| formula | symmetry | theory | enthalpy of formation [eV atom⁻¹] |
|---|---|---|---|
| Zr5N6 | P63/mcm | r²SCAN | -1.76 |
| Sc4Sb3 | I-43d | r²SCAN+rVV10 | -1.04 |
| CuNi2Dy2 | Immm | r²SCAN | -0.39 |
| InLu23Sr12O48 | Cm | r²SCAN | -3.54 |
| Ag2SeF6 | P42/mnm | r²SCAN+rVV10 | -1.47 |
| CaSr4O5 | R-3m | HSE06 | -2.79 |
| SnInSc | Cmcm | r²SCAN+rVV10 | -0.51 |
| AgGePS | Pca21 | r²SCAN | -0.18 |
| Mg3Si2Se6 | P-31c | r²SCAN+rVV10 | -1.03 |
| Cd3Hg8CuTe12 | P1 | r²SCAN+rVV10 | -0.23 |
| DyS | P63/mmc | r²SCAN | -2.26 |
| MgGa(HPO4)(PO4)·2H2O | P21 | r²SCAN+rVV10 | -1.99 |
| Zn2GaPN4 | Pmn21 | r²SCAN | -0.58 |
| La2MgGeO6 | R-3 | r²SCAN | -3.12 |
| SnNi6Sc12 | Im-3 | r²SCAN | -0.42 |
| GaVTiC | P-3m1 | r²SCAN | -0.71 |
| RuLaSiN | P4/nmm | r²SCAN | -1.22 |
| AlRuSc | Cmcm | r²SCAN | -0.64 |
| rock salt PrP | - | r²SCAN+rVV10 | -1.77 |
| ZrSc3N3 | I-43m | revTPSS | -1.74 |
| HgCs2Te | Fm-3m | r²SCAN | -0.93 |
| VMnLiO4 | Cmcm | HSE06 | -2.35 |
| Mg7Tl5 | Cmmm | r²SCAN+rVV10 | -0.03 |
| NiAg24P23S24 | Cm | r²SCAN | -0.15 |
| Ag2CdGeS4 | Pmn21 | HSE06 | -0.45 |
| VCu3Ba2S6 | C2/c | r²SCAN | -1.26 |
| Zn3Cs2Te4 | Ibam | r²SCAN | -0.87 |
| Co4Fe5 | I4/mmm | r²SCAN | -0.20 |
| V(SO4)2 | P1 | r²SCAN+U | -1.67 |
| Pd5HgSe | P4/mmm | r²SCAN | -0.23 |
| PbK2Te2 | P21/c | r²SCAN+rVV10 | -0.89 |
| AlBiO3 | R3m | r²SCAN | -2.27 |